DFT results

Formula  Space group  Theory  Result  experimental value
LaPd4Al3  C2/m, monoclinic  GGA-PBEsol  reflectance at 589 nm 62.68 %; refractive index at 589 nm 1.309; extinction coefficient at 589 nm 2.950; refractive index at 193 nm 1.464; extinction coefficient at 193 nm 1.657  -
Zn2SnSe2S2  P2, monoclinic  SOGGA11  reflectance at 589 nm 21.58 %; refractive index at 589 nm 2.714; extinction coefficient at 589 nm 0.223; refractive index at 193 nm 2.268; extinction coefficient at 193 nm 1.467  -
Co3NiMn4  Im-3m, cubic  r²SCAN  reflectance at 589 nm 46.43 %; refractive index at 589 nm 3.729; extinction coefficient at 589 nm 2.341; refractive index at 193 nm 0.882; extinction coefficient at 193 nm 1.998  -
wurtzite GaN  P63mc, hexagonal  mBJ  reflectance at 589 nm 13.74 %; refractive index at 589 nm 2.178; extinction coefficient at 589 nm 0.000; refractive index at 193 nm 2.750  refractive index 2.33